{"formula": "SrCO3", "sg": "R3m", "case": "uniaxial strain ∥ [1-100]: +2%, transverse dimensions constant", "xc": "PBEsol+D3(BJ)", "lowest q = 0 optical phonon frequency ν_opt (minus sign if imaginary) [cm⁻¹]": 168.1}
{"formula": "BaCo2Si2", "sg": "I4/mmm", "xc": "HSE", "lowest q = 0 optical phonon frequency ν_opt (minus sign if imaginary) [cm⁻¹]": 112.7}
{"formula": "Heusler ZrPd2Al", "sg": "Fm-3m", "xc": "GGA-PBEsol", "lowest q = 0 optical phonon frequency ν_opt (minus sign if imaginary) [cm⁻¹]": 69.93}
{"formula": "GaAl4As5", "sg": "R3m", "xc": "PET-OMAD-S+D3(BJ) (machine-learned potential)", "lowest q = 0 optical phonon frequency ν_opt (minus sign if imaginary) [cm⁻¹]": 44.18, "average lattice thermal conductivity at 300 K [W m-1 K-1]": 35.93, "lattice thermal conductivity perpendicular to the c axis at 300 K [W m-1 K-1]": 40.07, "lattice thermal conductivity in the c direction at 300 K [W m-1 K-1]": 27.64, "orientation-averaged phonon thermal conductivity at 300 K for isotopically pure material [W m-1 K-1]": 36.12}
{"formula": "CaScAu2Ga2", "sg": "P-3m1", "xc": "r²SCAN", "lowest q = 0 optical phonon frequency ν_opt (minus sign if imaginary) [cm⁻¹]": 65.73}
{"formula": "Pt2SSe", "sg": "P-4m2", "xc": "r²SCAN", "lowest q = 0 optical phonon frequency ν_opt (minus sign if imaginary) [cm⁻¹]": 98.96}
{"formula": "NaAg2ScCl6", "sg": "R-3", "case": "-2% [1-100] uniaxial strain", "xc": "r²SCAN", "lowest q = 0 optical phonon frequency ν_opt (minus sign if imaginary) [cm⁻¹]": 33.37, "mean high-frequency relative permittivity": 3.459, "n_∞ (orientational average)": 1.860}
{"formula": "BaNiSn3", "sg": "I4mm", "xc": "PET-OMAD-S (machine-learned potential)", "lowest q = 0 optical phonon frequency ν_opt (minus sign if imaginary) [cm⁻¹]": 72.92}
{"formula": "MgHgTe2", "sg": "P-4m2", "xc": "PET-OMat-S+D3(BJ) (machine-learned potential)", "lowest q = 0 optical phonon frequency ν_opt (minus sign if imaginary) [cm⁻¹]": 23.51}
{"formula": "RbAuSeTe2", "sg": "C2/c", "xc": "r²SCAN", "lowest q = 0 optical phonon frequency ν_opt (minus sign if imaginary) [cm⁻¹]": 12.09}
{"formula": "La4Pd3O8", "sg": "I4/mmm", "case": "+0.8% (001) biaxial strain", "xc": "MACE-MPA-0 (machine-learned potential)", "lowest q = 0 optical phonon frequency ν_opt (minus sign if imaginary) [cm⁻¹]": -26.83}
{"formula": "Sc2InAlN4", "sg": "R3m", "xc": "PET-OMat-S (machine-learned potential)", "lowest q = 0 optical phonon frequency ν_opt (minus sign if imaginary) [cm⁻¹]": 105.5, "average lattice thermal conductivity at 300 K [W m-1 K-1]": 5.978, "lattice thermal conductivity perpendicular to the c axis at 300 K [W m-1 K-1]": 6.876, "lattice thermal conductivity in the c direction at 300 K [W m-1 K-1]": 4.183, "orientation-averaged phonon thermal conductivity at 300 K for isotopically pure material [W m-1 K-1]": 5.980}
{"formula": "VRh4", "sg": "I4/m", "xc": "r²SCAN", "lowest q = 0 optical phonon frequency ν_opt (minus sign if imaginary) [cm⁻¹]": 146.2}
{"formula": "K2NaSbO4", "sg": "I-4", "xc": "r2SCAN+D3(BJ)", "lowest q = 0 optical phonon frequency ν_opt (minus sign if imaginary) [cm⁻¹]": 52.87, "mean high-frequency relative permittivity": 2.644, "n_∞ (orientational average)": 1.626, "optical anisotropy Δn (n_e − n_o)": -0.008}
{"formula": "Zr2FeHg", "sg": "P4/mmm", "xc": "r²SCAN", "lowest q = 0 optical phonon frequency ν_opt (minus sign if imaginary) [cm⁻¹]": 90.52}
{"formula": "Pb7Sn3", "sg": "C2/m", "xc": "r²SCAN", "lowest q = 0 optical phonon frequency ν_opt (minus sign if imaginary) [cm⁻¹]": 19.66}
{"formula": "LaCuMnGe2", "sg": "I-4m2", "xc": "GGA-PBEsol", "lowest q = 0 optical phonon frequency ν_opt (minus sign if imaginary) [cm⁻¹]": 90.07}
{"formula": "CsNaOsO4", "sg": "I-4", "case": "-1.5% (100) biaxial strain", "xc": "GGA-PBEsol", "lowest q = 0 optical phonon frequency ν_opt (minus sign if imaginary) [cm⁻¹]": 71.22, "mean high-frequency relative permittivity": 2.666, "n_∞ (orientational average)": 1.633}
{"formula": "SrCdH2O2F2", "sg": "Pm", "xc": "r²SCAN", "lowest q = 0 optical phonon frequency ν_opt (minus sign if imaginary) [cm⁻¹]": 65.56, "mean high-frequency relative permittivity": 2.549, "n_∞ (orientational average)": 1.596}
{"formula": "Nb5Ru", "sg": "P4/mmm", "xc": "PET-MAD-S 1.6 (machine-learned potential)", "lowest q = 0 optical phonon frequency ν_opt (minus sign if imaginary) [cm⁻¹]": 71.87}
{"formula": "InGa2BP4", "sg": "Pm", "case": "on the lattice of InGa2BAs4", "xc": "MACE-MPA-0 (machine-learned potential)", "lowest q = 0 optical phonon frequency ν_opt (minus sign if imaginary) [cm⁻¹]": 73.12}
{"formula": "Sr2SnO2SeS", "sg": "Cm", "case": "under biaxial strain of +1% in the (100) plane, other dimensions fixed", "xc": "GGA-PBEsol", "lowest q = 0 optical phonon frequency ν_opt (minus sign if imaginary) [cm⁻¹]": 80.86, "mean high-frequency relative permittivity": 5.640, "n_∞ (orientational average)": 2.375}
{"formula": "AlGaTe3", "sg": "P2_1/m", "xc": "HSE06+D3(BJ)", "lowest q = 0 optical phonon frequency ν_opt (minus sign if imaginary) [cm⁻¹]": 22.17}
{"formula": "BaPt2Au4", "sg": "I4/mmm", "xc": "HSE03", "lowest q = 0 optical phonon frequency ν_opt (minus sign if imaginary) [cm⁻¹]": 44.00}